Computed values

Q: What does MACE-MPA-0 (machine-learned potential) give for AsGaO₂S (P4mm)?
A: The E_f is -1.1 eV per atom.

Task: estimate the BEEF-vdW result for CaCdAl₄Ge₂ (R-3m).
Answer: E_f -0.1 eV per atom

Q: What does HSE06 give for PdSi2 (C2/m) (remark: doubtful: it includes the strain energy of another functional's geometry)?
A: The E_f is -0.2 eV per atom.

Q: What does PET-OMat-S (machine-learned potential) give for MnCo7 (Im-3m)?
A: The E_f is 0.1 eV per atom.

Task: estimate the r2SCAN+D3(BJ) result for alpha-Bi₂SeO₅.
Answer: E_f -1.2 eV per atom
In experiments on it, the formation enthalpy is -902.5 kJ/mol (298.15 K, determinations scatter widely, none recommended, solution calorimetry).

Task: estimate the RPA@r2SCAN result for Zr₆C (P-31m) (remark: doubtful: it includes the strain energy of another functional's geometry).
Answer: E_f -0.2 eV per atom

Task: estimate the LDA result for RuCoPtPd (Pmmm) (remark: doubtful: it includes the strain energy of another functional's geometry).
Answer: E_f 0.2 eV per atom

Task: estimate the SCAN result for WPt₆Zn (P4/mmm) (remark: doubtful: it includes the strain energy of another functional's geometry).
Answer: E_f -0.4 eV per atom

Q: What does LDA give for YAu₂Al₂ (I4/mmm)?
A: The E_f is -0.7 eV per atom.

Q: What does MS-PBEl give for HfTi₂Si₃ (P-1) (remark: doubtful: it includes the strain energy of another functional's geometry)?
A: The E_f is -0.7 eV per atom.

Q: What does PET-OMat-S (machine-learned potential) give for TaCuTe₂ (P2₁/m)?
A: The E_f is -0.2 eV per atom.

Q: What does r²SCAN give for CdMgSSe (R3m)?
A: The E_f is -1.2 eV per atom.

Q: What does r2SCAN+rVV10 give for MgZrCoIn (F-43m)?
A: The E_f is -0.1 eV per atom.

Q: What does mBEEF give for MgInB4 (P6/mmm)?
A: The E_f is 0.2 eV per atom.

Task: estimate the MACE-MPA-0+D3(BJ) (machine-learned potential) result for In3Al2AsSb4 (C2).
Answer: E_f -0.1 eV per atom

Q: What does PET-MAD-S 1.6 (machine-learned potential) give for Tl₅Br₄I (C2/m)?
A: The E_f is -1.0 eV per atom.

Task: estimate the TPSS result for gallium niobate (P2/c) (remark: doubtful: it includes the strain energy of another functional's geometry).
Answer: E_f -2.4 eV per atom

Q: What does MACE-MPA-0 (machine-learned potential) give for BaNbP₂O₈ (P-3m1)?
A: The E_f is -2.7 eV per atom.

Q: What does MS0 give for TaNbC2 (P-6m2)?
A: The E_f is -0.4 eV per atom.

Q: What does GGA-PBEsol give for L10 PtMn (remark: doubtful: the run may have ended in a false, metastable or unconverged electronic or spin state)?
A: The E_f is -0.4 eV per atom.

Q: What does PBEsol+D3 give for C₂H₄N₂Te₂ (P2₁/c) (remark: doubtful: it includes the strain energy of another functional's geometry)?
A: The E_f is 0.2 eV per atom.

Q: What does PET-OMAD-S (machine-learned potential) give for Si₅NbAl₂C₄ (P3m1)?
A: The E_f is 0.2 eV per atom.

Task: estimate the rMS-RPBEl result for MoZr₂N (Immm) (remark: doubtful: it includes the strain energy of another functional's geometry).
Answer: E_f -0.6 eV per atom

Task: estimate the revTPSS result for MnRhPdGa (F-43m) (remark: doubtful: it includes the strain energy of another functional's geometry).
Answer: E_f -0.5 eV per atom